First-principles data

At the r²SCAN level, Pt-site Ru (Ru_Pt) in Cu3Au-type PtCu3 (1 of 8 replaced) shows a substitution energy of 1.94 eV. According to r²SCAN, Au16Al7Ge (P4/mmm) (far pair) has a density of states within about 0.4 eV of the Fermi level of 0.241 states/eV per atom and an interaction energy of the pair (negative for attraction) of 0.048 eV. At the r²SCAN level, a neutral Zr vacancy (site 5 of 5) in Zr4CN3 (P-1) (32-atom cell, from the pure elements) shows a formation energy of 3.02 eV. According to r²SCAN, the (110) surface of MnRh2Al3 (P4/mmm) (8.3 Å film) has a density of states within about 0.2 eV of the Fermi level of 0.550 states/eV per atom, a spin polarisation near the Fermi level of -13.66 % and a largest spin moment on one atom of 3.965 μB. According to HISS, Mg5Pd4In4 (I4/m) has a calculated band gap of 0.00 eV. At the HISS level, the CsReF6 (11-20) surface (R-3) (slab thickness = 8.0 Å) shows a calculated band gap of 3.15 eV. At the HSE level, Au-site Mg (Mg_Au) in K4AuCuAs2 (C2/m) (1 of 4 replaced) shows a calculated widest gap near the Fermi level of 1.407 eV and a calculated gap between filled and empty levels of 0.000 eV. According to PET-OMat-S (machine-learned potential), Be6NiZn (R-3m) has a shear modulus (Hill average) of 58.84 GPa, a Young's modulus (Hill average) of 153.4 GPa, an elastic constant C11 of 280.9 GPa, an elastic constant C12 of 73.74 GPa, an elastic constant C13 of 41.13 GPa and an elastic constant C33 of 297.4 GPa.